Simulation summary

Calculations on Nb2W3Al [R-3m] with r²SCAN yield a computed energy band gap of 0.00 eV.
With HSE, we obtain for ordered Hf₀.₅Zr₀.₅MoSi [Cm] a computed energy band gap of 0.00 eV.
With optB88-vdW, we obtain for Ba3AlO4F [I4/mcm] a computed energy band gap of 4.06 eV.
Calculations on YScGe₂O₇ [C2] with HSE yield a computed energy band gap of 6.02 eV.
With HSE, we obtain for Ga₄NAs₃ [Pmm2] a computed energy band gap of 0.00 eV.
With HSE, we obtain for laurite (RuS₂) (at 9 GPa) a computed energy band gap of 1.74 eV. In experiments on RuS2 (Pa-3) at ambient pressure, the band gap is 1.3 eV (indirect).
Calculations on HfTaV₂C₄ [Cmmm] with GGA-PBEsol yield a computed energy band gap of 0.00 eV.
Calculations on VMnIn₂ [F4̄3m] with HSE yield a computed energy band gap of 0.00 eV.
Calculations on ordered Mg₀.₅Zn₀.₅BeS₂ [P4̄2m] with HSE yield a computed energy band gap of 4.25 eV.
Calculations on ordered Hg₀.₂₅Zn₀.₇₅Se₀.₅Te₀.₅ [R3m] with HSE yield a computed energy band gap of 0.47 eV.
With HSE, we obtain for Hf₃TaV₂ [P4mm] a computed energy band gap of 0.00 eV.
With HSE, we obtain for RbNaTeCl₆ [P312] (-2.4% [11̄00] uniaxial strain) a computed energy band gap of 3.95 eV.